{"compound": "RbNiSbF6", "space_group": "P3", "method": "PBEsol0", "maximum local spin moment [Bohr magnetons]": 1.771}
{"compound": "V3GaO6", "space_group": "R3", "system": "on the lattice of ScV3O6", "method": "HSE", "maximum local spin moment [Bohr magnetons]": 1.700}
{"compound": "K2MnCl4Br2", "space_group": "I4/mmm", "system": "biaxially strained by +2.4% in the (001) plane", "method": "r²SCAN+rVV10", "maximum local spin moment [Bohr magnetons]": 3.130}
{"compound": "europium iron hydride (Eu2FeH6)", "space_group": "Fm-3m", "system": "biaxially strained by -1% in the (001) plane", "method": "N12", "maximum local spin moment [Bohr magnetons]": 6.654, "strain-induced change in total energy [meV/atom]": 1.163, "mean biaxial stress (tension positive) [GPa]": -1.428}